First-principles data

Crystal	Space group	System	Functional	Seebeck coefficient at 900 K (doping 1e+18 per cm³) [μV/K]	Seebeck coefficient at 900 K (doping 1e+19 per cm³) [μV/K]	Seebeck coefficient at 900 K (doping 1e+20 per cm³) [μV/K]
Zn2PN3	Cmc21	n-type carriers	r2SCAN + SOC	-496	-301	-128